Crystal, Case, Method, Remark, "r(Ge–O) for the bond formed, product structure [Å]"
OH-terminated amorphous SiO2 (4.1 OH nm⁻²), "reaction O-H* + Ge2H6 → O-GeH2(GeH3)* + H2, 1.45 nm² cell", r2SCAN+rVV10, one patch of a glass that a learned potential made; the slab has a lower form, 1.82